1. skutterudite iridium triantimonide, +1.6% uniaxial strain along [111], other dimensions held: DFT (r2SCAN) average distance from each atom to its closest neighbor 2.645 Å, d_min(Ir–first shell) 2.644 Å, longest Ir bond length in the first coordination shell 2.658 Å
2. cadmium(II) telluride (No. 119), on the lattice of MnTe: hybrid DFT (HSE06) theoretical electronic band gap 2.0 eV; vs measured: unstrained CdTe (zincblende, F-43m): band gap 1.56 eV (300 K)
3. MoSSe, 2D slab, +3.6% uniaxial strain along a shortest lattice vector: Stillinger-Weber (force field) strain energy 11.02 meV per atom, uniaxial membrane stress (negative in compression) 3.194 N/m
4. ScAgO3 (No. 221): DFT-PBEsol E_form -0.9 eV/atom
5. BaSrMn2O6 (No. 225): optB86b-vdW (remark: not the ground state) net magnetic moment μ 0.6 μ_B/atom
6. LiCa2In (No. 225): MACE-MPA-0 (machine-learned potential) average volume per atom 29 Å3/atom
7. stannite Cu2HgSnSe4 (No. 121): DFT-PBE E_form -0.3 eV/atom
8. Ge2ScGaS5 (No. 156), at 6 GPa: DFT (LDA) average volume per atom 17 Å3/atom
9. Zr3W3Zn4 (No. 38): DFT-PBE E_form 0.1 eV/atom
10. Rb2NaFeF5 (P4/mbm): PBE+U E_form -2.7 eV/atom
11. Rb2Ni3S4 (Fmmm): DFT-PBE average volume per atom 23 Å3/atom
12. TlCu4Se3 (P4/mmm): PET-OMAD-S (machine-learned potential) average volume per atom 19 Å3/atom